Calculated properties

Crystal, Space group, Case, Theory, Remark, Result
tetragonal HfZrSi2O8, "I-4m2, tetragonal", "neutral Li interstitial (Li_i), simulation box of 36 atoms", PBEsol, doubtful, M_tot per cell 1 μ_B
B1 lithium chloride, -, "neutral H interstitial (H_i), simulation box of 32 atoms", WC, -, M_tot per cell 1 μ_B; highest spin magnetic moment among all atomic sites 0.427 μ_B
Ba4Zr2HfTiO12, I4mm, "N substituting for O (site 5 of 5), 8.33% N", optB88-vdW, -, M_tot per cell 1 μ_B; highest spin magnetic moment among all atomic sites 0.753 μ_B
SmAgCu4, F-43m, "Pd substituting for Ag, 1 in 4", PBEsol, not the ground state, M_tot per cell 23.62 μ_B; highest spin magnetic moment among all atomic sites 5.456 μ_B
WMoTe4, P-3m1, "V substituting for W, 1 in 6", rev-vdW-DF2, "doubtful: the moment doesn't fit the electron count, so bands are partly filled on this k-mesh", M_tot per cell 0.625 μ_B; highest spin magnetic moment among all atomic sites 0.328 μ_B
α-cristobalite silicon(IV) oxide, -, "neutral missing Si atom (v_Si), simulation box of 24 atoms", PBEsol, -, M_tot per cell 4 μ_B; highest spin magnetic moment among all atomic sites 0.768 μ_B
ZrSnS2Se2, P3m1, "As substituting for S (next to 3 Sn), 1 in 8", PBE+D3(BJ), "doubtful: the moment doesn't fit the electron count, so bands are partly filled on this k-mesh", M_tot per cell 0.894 μ_B; highest spin magnetic moment among all atomic sites 0.148 μ_B
trigonal zinc monosulfide, "P3m1, trigonal", "substitutional Cl impurity at the S site (Cl_S) (site 8 of 8), doped with 12.5% chlorine", rSCAN, doubtful, M_tot per cell 0.225 μ_B; highest spin magnetic moment among all atomic sites 0.045 μ_B
orthorhombic HfTi2GeO8, "Cmm2, orthorhombic", "neutral missing Ti atom (v_Ti) (site 2 of 2), simulation box of 24 atoms", TPSS, "doubtful: the moment doesn't fit the electron count, so bands are partly filled on this k-mesh", M_tot per cell 2.394 μ_B; highest spin magnetic moment among all atomic sites 0.247 μ_B
Mg4Se3S, Pm-3m, "Cl substituting for S, 1 in 4", PBE, doubtful, M_tot per cell 0.130 μ_B; highest spin magnetic moment among all atomic sites 0.005 μ_B
AlTaO4, I41md, "Si substituting for Al, 1 in 6", PBE, doubtful, M_tot per cell 0.108 μ_B; highest spin magnetic moment among all atomic sites 0.050 μ_B
triclinic Zn4Si3GeN8, "P1, triclinic", "neutral missing Si atom (v_Si) (site 2 of 3), simulation box of 32 atoms", LDA, "doubtful: the moment doesn't fit the electron count, so bands are partly filled on this k-mesh", M_tot per cell 2.877 μ_B; highest spin magnetic moment among all atomic sites 0.665 μ_B
bcc Fe, Im-3m, "Ag substituting for Fe, 1 in 32", TPSS, doubtful, M_tot per cell 74.47 μ_B
zinc-blende GaAs, F-43m, "neutral As interstitial, 32-atom cell", LDA, "doubtful: the moment doesn't fit the electron count, so bands are partly filled on this k-mesh", M_tot per cell 0.799 μ_B; highest spin magnetic moment among all atomic sites 0.239 μ_B
orthorhombic Li2SrNb2O7, "Cmcm, orthorhombic", "substitutional N impurity at the O site (N_O) (site 1 of 4), substituted fraction x = 1/14", PBEsol, -, M_tot per cell 0.999 μ_B; highest spin magnetic moment among all atomic sites 0.416 μ_B
Cs2IBr, I4/mmm, "Te substituting for Br, under -0.8% of biaxial strain in the (001) plane, 1 in 8", AM05, -, M_tot per cell 1 μ_B; highest spin magnetic moment among all atomic sites 0.396 μ_B
D019 NbCo3, -, "substitutional vanadium impurity at the Nb site, doped with 25% vanadium", WC, -, M_tot per cell 0.001 μ_B; highest spin magnetic moment among all atomic sites 0.000 μ_B
Cu3In2GaSe6, P-4m2, "neutral In-on-Cu antisite (site 2 of 2), 24-atom cell", LDA, -, M_tot per cell 0.001 μ_B; highest spin magnetic moment among all atomic sites 0.000 μ_B
LiSi2N3, Cmc21, "neutral Si vacancy, 36-atom cell", r2SCAN+D4, -, M_tot per cell 4 μ_B; highest spin magnetic moment among all atomic sites 1.062 μ_B
Ba2OI2, Ibam, "P substituting for O, 1 in 10", LDA, -, M_tot per cell 1 μ_B; highest spin magnetic moment among all atomic sites 0.456 μ_B
trigonal Ba3ZrSn2O9, "P-3m1, trigonal", "neutral missing Ba atom (v_Ba) (site 2 of 2), simulation box of 45 atoms", r²SCAN, doubtful, M_tot per cell 1.996 μ_B
α-caesium chloride, -, "neutral Cl interstitial (Cl_i), simulation box of 32 atoms", PBEsol, -, M_tot per cell 1 μ_B; highest spin magnetic moment among all atomic sites 0.368 μ_B
marcasite FeS2, Pnnm, "neutral S-on-Fe antisite, under +2% of biaxial strain in the (001) plane, 24-atom cell", PBE, "doubtful: the moment doesn't fit the electron count, so bands are partly filled on this k-mesh", M_tot per cell 1.149 μ_B; highest spin magnetic moment among all atomic sites 0.180 μ_B
orthorhombic Ba2SrHf3O9, "Cmmm, orthorhombic", "substitutional Cl impurity at the O site (Cl_O) (site 4 of 4), substituted fraction x = 1/18", optB88-vdW, doubtful, M_tot per cell 0.001 μ_B; highest spin magnetic moment among all atomic sites 0.000 μ_B